Calculated properties

At the HSE06 level, CB4Cl6O (space group R3m, no. 160) shows a theoretical band gap of 5.3 eV.

According to GGA-PBEsol, CaZrN2 (space group R-3m, no. 166) (fixed SrZrN2 cell) has a lowest optical phonon at the zone centre (negative if imaginary) of 55.82 cm⁻¹.

At the rev-vdW-DF2 level, BiTaTe4 (space group C2/m, no. 12) shows a theoretical band gap of 0.0 eV.

At the r²SCAN level, Pt6InAl (space group P4/mmm, no. 123) shows a lattice constant a of 3.956 Å, a lattice constant c of 7.917 Å, a density of 17.59 g/cm³ and a mean distance to the nearest neighbour of 2.746 Å.

According to N12-SX, Cu2GeSe3 (space group Cmc21) (-1.5% biaxial strain in the (010) plane, other dimensions held) has a theoretical band gap of 1.0 eV. In the lab, unstrained Cu2GeSe3 (Imm2) shows a band gap of 0.78 eV (direct).

According to HSE06+D3(BJ), Sn2HfS4Se2 (space group C2/m, no. 12) (remark: doubtful) has a hole mass (harmonic mean over directions) of 0.381 m_e.

At the DD-RSH-CAM level, Be2SSe (space group I-42d, no. 122) (biaxially strained by -1% in the (100) plane) shows a theoretical band gap of 4.0 eV.

At the SevenNet-l3i5+D3(BJ) (machine-learned potential) level, ScAgSe2 (space group P2_12_12_1, no. 19) shows an energy relative to the P3m1 structure of -29.45 meV/atom.

At the AM05 level, Mn6PtPd (space group Fm-3m, no. 225) shows a net moment of 0.3 μB/atom.

According to GGA-PBEsol, MgMn2Hg2Te5 (space group Imm2) has a density of states within about 0.2 eV of the Fermi level of 0.075 states/eV per atom, a spin polarisation near the Fermi level of 1.22 % and a largest spin moment on one atom of 4.223 μB.

At the r²SCAN level, U2OsC2 (space group I4/mmm) (+1.2% biaxial strain in the (001) plane) shows a net moment of 0.4 μB/atom.

At the r²SCAN+rVV10 level, Pb3CdSe4 (space group Amm2, no. 38) (at a pressure of 4 GPa) shows a longest distance from Se to its first shell of neighbours of 3.092 Å and a change in volume of -8.088 %.